Simulation summary

V2Sn2S7Se (P3m1) by r2SCAN+rVV10 => density 4.256 g/cm³, mean distance to the nearest neighbour 2.480 Å, lattice constant a 3.509 Å, lattice constant c 23.52 Å, mean distance from the V site to its 6 nearest neighbours 2.444 Å
WReS4 (P-6m2) by r2SCAN+D3(BJ) => density 7.646 g/cm³, mean distance to the nearest neighbour 2.396 Å, lattice constant a 3.207 Å, lattice constant c 12.15 Å, mean distance from the Re site to its 6 nearest neighbours 2.378 Å
Tl2AsBi (I-42d) by DFT-r2SCAN => density 8.071 g/cm³, mean distance to the nearest neighbour 2.795 Å, lattice constant a 6.607 Å, lattice constant c 13.06 Å, mean distance from the Tl site to its 4 nearest neighbours 2.855 Å
NbVB2 (P2_1/m), ordered, space group P21/m, 40% unlike pairs by DFT-r2SCAN => density 6.701 g/cm³, mean distance to the nearest neighbour 2.072 Å
CrPt4Zn (P4/mmm) by DFT-PBEsol (remark: not the ground state) => density 17.73 g/cm³, mean distance to the nearest neighbour 2.625 Å, lattice constant a 2.725 Å, lattice constant c 11.32 Å, mean distance from the Cr site to its 12 nearest neighbours 2.643 Å
AsCl5 (P6_3/mmc) by HSE06+D3 => density 2.301 g/cm³, mean distance to the nearest neighbour 2.165 Å, lattice constant a 7.351 Å, lattice constant c 7.776 Å, mean distance from the As site to its 5 nearest neighbours 2.170 Å
TaFe6Cd (P4/mmm) by DFT-PBEsol => density 10.26 g/cm³, mean distance to the nearest neighbour 2.562 Å, lattice constant a 3.623 Å, lattice constant c 7.751 Å, mean distance from the Cd site to its 12 nearest neighbours 2.619 Å
Nb4AlC2 (R-3m) by DFT-r2SCAN => density 6.913 g/cm³, mean distance to the nearest neighbour 2.287 Å, lattice constant a 3.122 Å, lattice constant c 36.09 Å, mean distance from the Al site to its 12 nearest neighbours 3.017 Å
CaMgRh2Si2 (P-3m1) by DFT-r2SCAN => density 5.139 g/cm³, mean distance to the nearest neighbour 2.575 Å, lattice constant a 4.197 Å, lattice constant c 6.912 Å, mean distance from the Rh site to its 7 nearest neighbours 2.525 Å
Pb2MoO4 (I4/mmm) by DFT-r2SCAN => density 9.440 g/cm³, mean distance to the nearest neighbour 2.138 Å, lattice constant a 3.897 Å, lattice constant c 13.30 Å, mean distance from the Pb site to its 9 nearest neighbours 2.764 Å
WTiSi2C4 (P3m1), ordered, space group P3m1, 10% unlike pairs by DFT-r2SCAN => density 5.991 g/cm³, mean distance to the nearest neighbour 1.932 Å, lattice constant a 3.147 Å, lattice constant c 21.71 Å
CdIn2GeBi4 (I-42m) by DFT-r2SCAN => density 7.076 g/cm³, mean distance to the nearest neighbour 2.822 Å, lattice constant a 6.692 Å, lattice constant c 13.11 Å, mean distance from the Bi site to its 4 nearest neighbours 2.879 Å